First-principles data

At the r2SCAN+rVV10 level, AcH2NO5 (space group P2_1, No. 4) shows a nearest-neighbour H–O distance of 0.97 Å, a nearest-neighbour N–O distance of 1.23 Å and a nearest-neighbour Ac–O distance of 2.54 Å.
At the r²SCAN level, half-Heusler BiMgNi shows a nearest-neighbour Mg–Ni distance of 2.68 Å and a nearest-neighbour Ni–Bi distance of 2.68 Å.
At the r²SCAN level, Ba4O12Ti3Zr (space group R-3m, No. 166) shows a nearest-neighbour Ti–O distance of 1.90 Å, a nearest-neighbour Zr–O distance of 2.10 Å and a nearest-neighbour Ba–O distance of 2.74 Å.
At the r²SCAN level, Al2C3V5 (space group R-3m, No. 166) shows a nearest-neighbour V–C distance of 1.99 Å and a nearest-neighbour V–Al distance of 2.73 Å.
According to r²SCAN, La2NiAl4Ge2 (space group I4/mmm) has a nearest-neighbour Ni–Al distance of 2.48 Å, a nearest-neighbour Al–Ge distance of 2.74 Å and a nearest-neighbour La–Ge distance of 3.08 Å.
According to r2SCAN+rVV10, As3Sn4 (space group R-3m, No. 166) has a nearest-neighbour Sn–As distance of 2.76 Å.
At the r2SCAN+rVV10 level, BF7Sn2 (space group Pnma, No. 62) shows a nearest-neighbour B–F distance of 1.40 Å and a nearest-neighbour Sn–F distance of 2.10 Å.
At the r2SCAN+rVV10 level, InSbS (space group C2/m) shows a nearest-neighbour In–S distance of 2.55 Å and a nearest-neighbour In–Sb distance of 2.78 Å.